First-principles data

1. MgPdGa (I4mm): DFT-r2SCAN cell length a 3.267 angstrom, cell length c 8.935 angstrom, ρ_calc 6.981 g/cm³, mean nearest-neighbour distance 2.684 angstrom